Calculated properties

rev-vdW-DF2 predicts that the reaction cyclo[CH(SiH2)CHCHCHCH]* → cyclo[CH(SiH)CHCHCHCH]* + H* on Si-terminated NiSi2(111) (remark: not checked against measurements) has a Δ_rE for separately adsorbed species of 0.07 eV. rev-vdW-DF2//r²SCAN+rVV10 predicts that the reaction Hf(NMe2)4 → C8H23HfN4* + H* (by C-H scission; Hf(NMe2)4 = tetrakis(dimethylamido)hafnium) at a full inhibitor layer of ethanol (bound by EtOH → C2H5O* + ½ H2; 4.2 per nm²), less one molecule per cell, on bare Pt(111) (1.67 nm² cell) (remark: not checked against measurements) has a final-state energy with products adsorbed, relative to reactants at infinite separation of -1.83 eV. optB88-vdW//rev-vdW-DF2 gives the Ru(C2H5)F4* + H* → RuF4* + C2H6* step on the (0001) surface of Ru (remark: this method puts whole depositions too far uphill) a Δ_rE for separately adsorbed species of 0.00 eV. r²SCAN+rVV10//rev-vdW-DF2 gives the H-transfer step from adsorbed HCHO to the Mo(111) surface, HCHO* → HCO* + H* (remark: not checked against measurements) a Δ_rE for separately adsorbed species of 0.00 eV. r²SCAN+rVV10 predicts that the reaction O-H* + butanal → O-(butanal·H)* on model SiOCH: methylated a-SiO2, 2.8 Si-CH3 nm⁻², 1.4 OH nm⁻² (1.45 nm² cell) (remark: not checked against measurements; one patch of a glass that a learned potential made; the slab may have a lower form) has a final-state energy with products adsorbed, relative to reactants at infinite separation of -0.83 eV. optB88-vdW//rev-vdW-DF2 predicts that the reaction SiBr* → Br* + Si* on Si-terminated C49-TiSi2(021) (axes a < c < b) (remark: not checked against measurements) has a Δ_rE for separately adsorbed species of -0.28 eV. optB88-vdW//rev-vdW-DF2 predicts that the reaction Ti(NH2)Cl2* → Ti(NH2)Cl* + Cl* on N/Ti-terminated TiN(100) (remark: this method puts whole depositions too far uphill) has a Δ_rE for separately adsorbed species of 0.63 eV. RPBE//r²SCAN+rVV10 predicts that the reaction BH3(g) → BH2* + H* (dissociative adsorption; BH2 goes to the Ge atom and H to the Si atom) at the two atoms of one dimer (bare Si and bare Ge) on clean Si(001)-(2×1) surface (2.36 nm² cell) (remark: not checked against measurements; other bonds change too) has a reaction energy ΔE, separated reactants → product of -1.31 eV. RPBE//rev-vdW-DF2 gives the Ir(CH2CHCH2)(CO)3* + O* → Ir(CO)3* + CH2CH(CH2)O* step on the (211) surface of Ir (remark: this method puts whole depositions too far uphill) a Δ_rE for separately adsorbed species of -1.22 eV. rev-vdW-DF2//r²SCAN+rVV10 predicts that the reaction Hf(MeCp)2Me(OMe) → C14H19HfO* + H* (by C-H scission; Hf(MeCp)2Me(OMe) = methoxo(methyl)bis(methylcyclopentadienyl)hafnium) on Cu(111) (clean surface) (1.48 nm² cell) (remark: not checked against measurements) has a ΔE_rxn (separated reactants → adsorbed products, surface annealed) of -0.53 eV. RPBE//rev-vdW-DF2 gives the reaction ScCpCl* → Sc(Cp)* + Cl* on Al/Sc-terminated Al3Sc(111) (remark: this method puts whole depositions too far uphill) a Δ_rE for separately adsorbed species of 0.78 eV. RPBE//rev-vdW-DF2 gives splitting off of C from adsorbed CHCHCHC, leaving adsorbed CHCHCH, on Si-terminated tetragonal WSi2(112) (remark: not checked against measurements; the surface itself rearranges) a Δ_rE for separately adsorbed species of 0.87 eV. rev-vdW-DF2 gives the reaction CH3CHCH* → CH3CCH* + H* on W(110) (remark: not checked against measurements) a Δ_rE for separately adsorbed species of -1.36 eV. optB88-vdW//rev-vdW-DF2 predicts that CH2CC(a) → CHCC(a) + H(a) on CoSi(100)-Co/Si (remark: not checked against measurements) has a Δ_rE for separately adsorbed species of 0.18 eV. r²SCAN+rVV10//rev-vdW-DF2 gives the decomposition of adsorbed SiI3N(C(CH3)(NCH3))(CH3) to adsorbed SiI2N(C(CH3)(NCH3))(CH3) and an adsorbed iodine atom on the silicon-terminated (111) surface of CoSi2 (remark: not checked against measurements; a lower, chelated state may have been missed) a Δ_rE for separately adsorbed species of -2.47 eV. r²SCAN+rVV10//rev-vdW-DF2 predicts that the reaction Al(N(CH3)2)2Cl* → Al(N(CH3)2)Cl* + N(CH3)2* on Al-terminated Al3Ti(110) (remark: this method puts whole depositions too far uphill) has a Δ_rE for separately adsorbed species of 0.05 eV. optB88-vdW//r²SCAN+rVV10 gives the reaction Ru(tmm)(CO)3 → Ru(tmm)(CO)2* + CO (Ru(tmm)(CO)3 = tricarbonyl(trimethylenemethane)ruthenium) at a full inhibitor layer of (dimethylamino)trimethylsilane (bound by SiMe3(NMe2) + H* → SiC3H9* + C2H7N; 2.7 per nm²), less one molecule per cell, on a-WO3 with 4.1 OH/nm² (W native oxide model) (1.46 nm² cell) (remark: not checked against measurements; one patch of a glass that a learned potential made) a final-state energy with products adsorbed, relative to reactants at infinite separation of 0.40 eV and a ΔE_rxn (separated reactants → separated products) of 0.63 eV.